First-principles data

crystal, symmetry, system, functional, remark, result
m-hafnia, -, "Si dopant on a Hf site complexed with a Si dopant on a Hf site (Si_Hf–Si_Hf), q = -1, S = 1/2, approximately C1 symmetry", hybrid DFT (HSE06), this charge is never the stable one, net unpaired spin on all hafnium atoms combined 0.03 electrons; net unpaired spin on all oxygen atoms combined 0.36 electrons; net unpaired spin on all silicon atoms combined 0.61 electrons
HfSiO4, I41/amd, "N on O's site next to Y on Hf's site, charge 0, spin 1, about Cs symmetry", hybrid DFT (HSE06), -, net unpaired spin on all hafnium atoms combined -0.02 electrons; net unpaired spin on all nitrogen atoms combined 1.69 electrons; net unpaired spin on all oxygen atoms combined 0.32 electrons; net unpaired spin on all silicon atoms combined 0.00 electrons; net unpaired spin on all yttrium atoms combined 0.01 electrons